Computed values

With PBE+D3(BJ), we obtain for MoVS₂Se₂ (P6̄m2) a density of states within about 0.4 eV of the Fermi level of 0.378 states/eV per atom, a spin polarisation near the Fermi level of -27.11 % and a largest spin moment on one atom of 0.667 μB.